First-principles data

* WCoMg2O6 [R3, rhombohedral]: r2SCAN+U Co spin moment magnitude (with SOC) 2.56 μ_B
* GdTl3S3 [P21/m, monoclinic]: r2SCAN+rVV10 Gd spin moment magnitude (with SOC) 6.93 μ_B
* Ag2NiI4 [Fmm2]: r2SCAN+U+rVV10 Ni spin moment magnitude (with SOC) 1.56 μ_B
* Pu2O2Se [P-3m1, trigonal]: r2SCAN meta-GGA Pu spin moment magnitude (with SOC) 4.18 μ_B, net spin moment with SOC 9.69 μB per formula unit
* Zn4Pt5Co [P4/mmm, tetragonal]: r2SCAN meta-GGA Co spin moment magnitude (with SOC) 2.23 μ_B, net spin moment with SOC 2.50 μB per formula unit
* UKRb2Br8 [P2/m, monoclinic]: r2SCAN+U U spin moment magnitude (with SOC) 1.16 μ_B, net spin moment with SOC 0.94 μB per formula unit
* CrPbRbF6 [P3, trigonal]: r2SCAN+U Cr spin moment magnitude (with SOC) 2.38 μ_B, net spin moment with SOC 3.00 μB per formula unit
* Ni3IrGa2 [P2/m]: r2SCAN meta-GGA Ir spin moment magnitude (with SOC) 0.13 μ_B, net spin moment with SOC 0.36 μB per formula unit
* Sr2Pb2Cu3CmO8 [P2/m]: r2SCAN+U abs(m_s) on Cm (SOC) 6.30 μ_B
* AmCsI6 [R-3m, rhombohedral]: r2SCAN+rVV10 Am spin moment magnitude (with SOC) 5.58 μ_B, I spin moment magnitude (with SOC) 0.17 μ_B
* TlLaCu2F8 [I422]: r2SCAN meta-GGA Cu spin moment magnitude (with SOC) 0.76 μ_B, net spin moment with SOC 2.00 μB per formula unit
* UKSi2O7 [P4/mbm, tetragonal]: r2SCAN+U U spin moment magnitude (with SOC) 0.82 μ_B